Computed values

hexagonal CsIrS2 (P63/mmc), neutral Cu interstitial, 32-atom cell, from the pure elements | r2SCAN (remark: doubtful) | defect formation enthalpy ΔH_f 3.29 eV
hexagonal HfWRuC (P-6m2), neutral interstitial C, 32-atom cell, from the pure elements | vdW-DF-cx (remark: doubtful: it includes the strain energy of another functional's geometry) | defect formation enthalpy ΔH_f -0.02 eV
Sr2AgGa (P21/m), neutral Sr vacancy (next to 4 Ag and 3 Ga), 32-atom cell, from the pure elements | r2SCAN+SOC (remark: doubtful: it includes the strain energy of another functional's geometry) | defect formation enthalpy ΔH_f 1.97 eV
Zr4C2SbS (P-6m2), neutral S vacancy, 32-atom cell, from the pure elements | PBEsol | defect formation enthalpy ΔH_f 4.39 eV
monoclinic ordered Hf0.75Zr0.25Se1.5Te0.5 (P2/m), neutral Hf-on-Te antisite defect, 24-atom cell, from the pure elements | PET-OMat-S (machine-learned potential) (remark: doubtful: it includes the strain energy of another functional's geometry) | defect formation enthalpy ΔH_f 2.89 eV
monoclinic YPtSi2 (P21/m), neutral Si monovacancy (4-fold site), 32-atom cell, from the pure elements | optB86b-vdW (remark: doubtful: it includes the strain energy of another functional's geometry) | defect formation enthalpy ΔH_f 1.42 eV
tetragonal Mg4RhNi (I422), neutral Ni-on-Mg antisite defect, 24-atom cell, from the pure elements | r2SCAN | defect formation enthalpy ΔH_f 1.20 eV
orthorhombic ordered AuBr0.5I0.5 (Cmme), neutral interstitial I, 32-atom cell, from the pure elements | rVV10 | defect formation enthalpy ΔH_f 0.94 eV
monoclinic MgGeP2O8 (C2/m), neutral H interstitial, 48-atom cell, from the pure elements | PBEsol | defect formation enthalpy ΔH_f 1.27 eV
Al3B2N5 (R3m), neutral Al vacancy (site 2 of 3), 40-atom cell, from the pure elements | PBEsol (remark: doubtful) | defect formation enthalpy ΔH_f 8.08 eV
trigonal ordered Sn0.5Ge0.5SSe (P3m1), neutral interstitial Ge, 24-atom cell, from the pure elements | r2SCAN+D3(BJ) | defect formation enthalpy ΔH_f -0.16 eV
tetragonal Sc2Ir5B2Si (P4/mbm), neutral B monovacancy, 40-atom cell, from the pure elements | r2SCAN | defect formation enthalpy ΔH_f 0.68 eV
rhombohedral Hf2Ti3Rh (R-3m), neutral Ti monovacancy, 24-atom cell, from the pure elements | optPBE-vdW (remark: doubtful: it includes the strain energy of another functional's geometry) | defect formation enthalpy ΔH_f 1.96 eV
trigonal Hf3PtCu2Zn3 (P31m), neutral C interstitial, 27-atom cell, from the pure elements | PBEsol | defect formation enthalpy ΔH_f 0.17 eV
tetragonal Y3Cu2Al (P4/mmm), neutral Al monovacancy, 24-atom cell, from the pure elements | LDA (remark: doubtful: it includes the strain energy of another functional's geometry) | defect formation enthalpy ΔH_f 1.86 eV
Pt9Cu3B5 (P-62m), neutral B-on-Pt antisite (3-fold site), 34-atom cell, from the pure elements | r2SCAN | defect formation enthalpy ΔH_f 2.75 eV
YInI6, neutral I monovacancy in a sheet, 32-atom cell, from the pure elements | HSE06 | defect formation enthalpy ΔH_f 1.83 eV
monoclinic La5YAs6 (C2/m), neutral As monovacancy (site 2 of 2), 36-atom cell, from the pure elements | PET-MAD-S 1.6 (machine-learned potential) | defect formation enthalpy ΔH_f 3.30 eV
Sc3ZnO (Pm-3m), neutral Sc-on-Zn antisite, 40-atom cell, from the pure elements | r2SCAN | defect formation enthalpy ΔH_f 2.50 eV
orthorhombic MoPt6Ni5 (Cmmm), neutral Pt-on-Ni antisite defect (site 3 of 3), 36-atom cell, from the pure elements | GAM (remark: doubtful: it includes the strain energy of another functional's geometry) | defect formation enthalpy ΔH_f 0.43 eV
NbFe4Pd (F-43m), neutral Fe vacancy, 24-atom cell, from the pure elements | PBEsol | defect formation enthalpy ΔH_f 2.03 eV
Mo3VS3Te5 (P1), neutral S interstitial, 24-atom cell, from the pure elements | rVV10 (remark: doubtful: the cells may differ in a second way, such as a distortion that only some of them made, so their differences needn't come from the stated change) | defect formation enthalpy ΔH_f 0.53 eV
InGa5TeSe5, neutral Ga vacancy (site 4 of 5) in a sheet, 36-atom cell, from the pure elements | PBEsol | defect formation enthalpy ΔH_f 3.06 eV
Rb2As3 (Fmmm), neutral O interstitial, 30-atom cell, Rb-rich | r2SCAN | defect formation enthalpy ΔH_f -1.97 eV